DFT results

CH3F adsorbed at the bare (0001) face of α-Al2O3, coverage 0.73 per nm², intact / r2SCAN+rVV10 / shortest F(adsorbate)-Al(surface) bond length: 1.89 Å / largest change in C–F bond distance upon adsorption: 0.075 Å / largest change in C–H bond distance upon adsorption: -0.006 Å